OFR2 run on L12 Pt3Ti (space group Pm-3m), zirconium incorporated on the platinum sublattice, 8.33% Zr-doped finished: density of states within about 0.4 eV of the Fermi level = 0.734 states/eV per atom
vdW-DF2 run on TiMo3S7Se (space group Pm), As substituting for S (site 6 of 7), 1 in 28 finished: density of states within about 0.4 eV of the Fermi level = 0.334 states/eV per atom
rev-vdW-DF2 run on In3AuZr4 (space group P4/mmm) finished: density of states within about 0.4 eV of the Fermi level = 0.678 states/eV per atom
r2SCAN+D3(BJ)-ATM run on TaHf4Se5Te5 (space group P3m1), bismuth incorporated on the hafnium sublattice (site 4 of 4), 1 out of 12 finished: density of states within about 0.4 eV of the Fermi level = 0.279 states/eV per atom
r²SCAN run on ordered Si0.5Sn0.375Ge0.125 (space group P-43m), gallium incorporated on the silicon sublattice, 12.5% Ga-doped finished: density of states within about 0.4 eV of the Fermi level = 0.177 states/eV per atom
HSE run on Ta5Mo2 (space group R-3m), Zr substituting for Ta (next to 4 Mo and 10 Ta), 20% Zr finished: density of states within about 0.4 eV of the Fermi level = 0.729 states/eV per atom
r²SCAN run on Cu5Pt (space group Cm), neutral copper-on-platinum antisite, supercell of 36 atoms finished: density of states within about 0.4 eV of the Fermi level = 0.344 states/eV per atom
GGA-PBEsol run on TiNiAl2 (space group P4/mmm) finished: density of states within about 0.4 eV of the Fermi level = 0.565 states/eV per atom
GAM run on ZnAg2F5 (space group Cc), cadmium incorporated on the zinc sublattice, 1 out of 4 (remark: doubtful: the average over energy may be far from the value at the Fermi level itself, and can even change the other way) finished: density of states within about 0.4 eV of the Fermi level = 0.449 states/eV per atom
HSE12s run on NiAs-type AlP (remark: doubtful) finished: density of states within about 0.4 eV of the Fermi level = 0.136 states/eV per atom
HISS run on Al5RhY (space group P4/mmm), cadmium incorporated on the aluminum sublattice (12-fold site), 10% Cd-doped finished: density of states within about 0.4 eV of the Fermi level = 0.215 states/eV per atom
r²SCAN run on Al4Au4Ba3 (space group I-42m), neutral interstitial gold, supercell of 33 atoms finished: density of states within about 0.4 eV of the Fermi level = 0.508 states/eV per atom
LDA run on AlGa4Y (space group Pmma), cadmium incorporated on the aluminum sublattice, 1 out of 4 finished: density of states within about 0.4 eV of the Fermi level = 0.372 states/eV per atom
rVV10 run on Pt3ZrSe5Te3 (space group P3m1), sulfur incorporated on the selenium sublattice (site 5 of 5), 1 out of 15 finished: density of states within about 0.4 eV of the Fermi level = 0.392 states/eV per atom
SG4 run on InNi2Lu2 (space group P4/mbm), mercury incorporated on the indium sublattice, 1 out of 6 finished: density of states within about 0.4 eV of the Fermi level = 0.681 states/eV per atom
r²SCAN run on MgCa5 (space group P4/mmm), neutral calcium vacancy (site 3 of 3), supercell of 24 atoms finished: density of states within about 0.4 eV of the Fermi level = 1.037 states/eV per atom
r2SCAN+SOC run on Sc10Sb3Te3 (space group P-62m) finished: density of states within about 0.4 eV of the Fermi level = 0.757 states/eV per atom
TPSS run on A15 Ta3Au (space group Pm-3n), Bi substituting for Ta, 1 in 24 finished: density of states within about 0.4 eV of the Fermi level = 0.976 states/eV per atom
GGA-PBEsol run on SnIn3Sc12 (space group P4/mmm), silicon incorporated on the indium sublattice (site 1 of 2), 1 out of 6 (remark: doubtful: the average over energy may be far from the value at the Fermi level itself, and can even change the other way) finished: density of states within about 0.4 eV of the Fermi level = 1.438 states/eV per atom
r²SCAN run on Hf2TaS3Te3, Bi substituting for Te (site 2 of 3) in a sheet, 1 in 9 finished: density of states within about 0.4 eV of the Fermi level = 0.383 states/eV per atom
optB88-vdW run on SnSi6C (space group P3m1), antimony incorporated on the tin sublattice, 1 out of 4 finished: density of states within about 0.4 eV of the Fermi level = 0.140 states/eV per atom
WC run on Zr2S3 (space group P-31c) finished: density of states within about 0.4 eV of the Fermi level = 0.461 states/eV per atom
r²SCAN run on Pt2YGe (space group Pnma) finished: density of states within about 0.4 eV of the Fermi level = 0.339 states/eV per atom
r²SCAN run on NbMo5 (space group C2/m), neutral Mo vacancy (site 3 of 3), 36-atom cell finished: density of states within about 0.4 eV of the Fermi level = 0.640 states/eV per atom